Formula  Method  Remark  Segregation energy from the energetically most favorable site in bulk copper (negative if exothermic) [eV]
grain-boundary diffusion of Si along the Σ11 (113)[11̄0] symmetric tilt boundary of fcc Cu  DFT-PBEsol  the same calculation in r2SCAN missed its lab check  -0.09